Simulation summary

Formula, Symmetry, Functional, Remark, ΔE_mix vs. Pnnm FeN2 and Pnnm FeS2 [meV per atom]
FeSN, Pmn21, MS1, doubtful: it includes the strain energy of another functional's geometry, 87.51